Calculated properties

Formula & Space group & Case & Method & Remark & Result & lab value \\
\hline
Cd$_{3}$BeSe$_{4}$ & P$\bar{4}$3m, cubic & self-trapped hole polaron & r2SCAN+rVV10 & no self-trapped carrier was found & polaron self-trapping energy 0.00 eV & - \\
wurtzite GaN & P6$_{3}$mc, hexagonal & (11$\bar{2}$0) face, terminated by GaN over GaN, from the bulk band edges & HSE & - & ionisation energy 6.46 eV & GaN (P63mc): ionisation energy 7.5 eV (p-type; sum of electron affinity and band gap) \\
w-AlN & - & vacancy–Ca defect pair (Va$_{\mathrm{Al}}$–Ca$_{\mathrm{Al}}$) & HSE & the host may rearrange around Ca_Al–v_Al(0); the host may rearrange around Ca_Al–v_Al(-1); Ca_Al–v_Al can rearrange into a lower defect & acceptor level (0/1-) above E$_{v}$ 2.09 eV; acceptor level (0/1-) below E$_{c}$ 3.51 eV & - \\
AgCuIn$_{2}$Te$_{4}$ & I$\bar{4}$, tetragonal & (101) face, terminated by Te over In, Te and In, from the bulk band edges & r2SCAN+rVV10 & - & ionisation energy 5.02 eV & - \\
HgSn$_{3}$SbP & P2$_{1}$/m, monoclinic & (100) face, terminated by Sn over Hg & r2SCAN+rVV10 & - & mean of the two principal surface stresses (tension positive) -0.4 N/m & - \\
Ge$_{3}$F$_{8}$ & P2$_{1}$/c, monoclinic & Cl atom occupying a F lattice site (Cl$_{\mathrm{F}}$), site 4e at 0.02 0.56 0.36 & r2SCAN+rVV10 with HSE06 band edges & - & transition level (2+/0) above E$_{v}$ 1.62 eV; transition level (2+/0) below E$_{c}$ 4.26 eV; transition level (0/2-) above E$_{v}$ 3.51 eV; transition level (0/2-) below E$_{c}$ 2.36 eV & - \\
Ca$_{3}$(PO$_{4}$)$_{2}$ & R$\bar{3}$m, rhombohedral & Mg atom occupying a Ca lattice site (Mg$_{\mathrm{Ca}}$), site 3a at 0 0 0, in the growth that favours it most & r2SCAN with HSE06 band edges & - & defect formation energy at the valence band maximum (q = 0) 1.03 eV; defect formation energy at the valence band maximum (q = -3) 21.09 eV; defect formation energy at the valence band maximum (q = -4) 27.37 eV & - \\
SbAsTeSe2 & R3m & N on Te's site & HSE & - & acceptor level (0/1-) above E$_{v}$ 0.00 eV; acceptor level (0/1-) below E$_{c}$ 0.48 eV & - \\
Zn$_{2}$TeSe & Cm, monoclinic & (30$\bar{1}$) face, terminated by Zn$_{2}$TeSe (out of Zn$_{3}$Te$_{2}$Se$_{2}$) over Zn, from the bulk band edges & r2SCAN+rVV10 & - & ionisation energy 5.57 eV & - \\
Mo$_{2}$SeS$_{3}$ & P3m1, trigonal & N atom occupying a S lattice site (N$_{\mathrm{S}}$), site 1b at 1/3 2/3 0.88 & r2SCAN+rVV10 with HSE06 band edges & - & acceptor level (0/1-) above E$_{v}$ 0.16 eV; acceptor level (0/1-) below E$_{c}$ 1.01 eV & - \\
CaF$_{2}$ & Fm$\bar{3}$m, cubic & H–La defect pair (H$_{\mathrm{i}}$–La$_{\mathrm{Ca}}$) & r²SCAN & La_Ca–H_i(+2) is lower with its parts further apart & metastable double donor level (2+/1+) above E$_{v}$ 3.75 eV & - \\
olivine-type Ca$_{2}$GeO$_{4}$ & - & La atom occupying a Ca lattice site (La$_{\mathrm{Ca}}$), site 4c at 0.22 0.25 0.49 & r2SCAN with HSE06 band edges & - & number of singly occupied orbitals in the +1 charge state 0.00; number of singly occupied orbitals in the 0 charge state 1; number of singly occupied orbitals in the -1 charge state 0.00 & - \\
Mg$_{3}$ZnO$_{4}$ & Pm$\bar{3}$m, cubic & vacant Mg site (Va$_{\mathrm{Mg}}$) & r2SCAN with HSE06 band edges & further charges may be stable & PL band width W(300 K) for electron capture by the -1 state 0.73 eV & - \\
3R-WS2 & R3m & V on W's site, in the growth that favours it most & r2SCAN+rVV10 with HSE06 band edges & - & defect formation energy E^f for a mid-gap Fermi level -0.51 eV & - \\
CaSnF$_{6}$ & Fm$\bar{3}$m, cubic & Sb atom occupying a Sn lattice site (Sb$_{\mathrm{Sn}}$) & HSE & - & donor level (1+/0) above E$_{v}$ 5.63 eV; donor level (1+/0) below E$_{c}$ 2.46 eV; acceptor level (0/1-) above E$_{v}$ 6.15 eV; acceptor level (0/1-) below E$_{c}$ 1.95 eV & - \\
Zr$_{3}$CuO & Cmcm, orthorhombic & Sb in dilute solid solution & r²SCAN & it replaces Cu & dissolution energy at saturation 0.68 eV; solute misfit volume 9.9 Å³ per solute atom & - \\